Computed values

Calculations on a surface Si atom (bonded to Cl, Si and 2 Ge, and to N of the adsorbate; 1.7 Å below the adsorbate-free surface's top heavy atom) beside intact adsorbed Hf(NMe2)4 on Si0.5Ge0.5(100)-(2×1):Cl with one Cl per dimer atom (coverage 0.82 per nm²) with r2SCAN+rVV10 (remark: one random arrangement of the alloy; at best metastable, as a reacted form is lower) yield a d(Si–Cl) of 2.35 Å, a Si-Si bond distance of 2.41 Å, a minimum Si–Ge bond length of 2.46 Å, a longest Si–Ge bond of 2.62 Å and a Si–N(ads) bond length of 1.88 Å.
Calculations on a Si atom (in Cl5Si2; bonded to 2 Cl and Si, and to O of the surface) of the adsorbed product of the step O-H* + Si2Cl6 → O-Si(SiCl3)Cl2* + HCl (SiCl3 = trichlorosilyl) on GaN(0001) with 75% OH and 25% H2O on the top-layer Ga sites (coverage 0.95 per nm²) with r2SCAN+rVV10 (remark: the slab has an unscreened polarization field; the surface is metastable, as it has a lower form; the product may have lower forms) yield a d(Si–Cl) of 2.08 Å, a Si-Si bond distance of 2.35 Å, a d(Si–O_surf) of 1.58 Å and a Δz above the uppermost heavy atom of the adsorbate-free surface of 1.6 Å.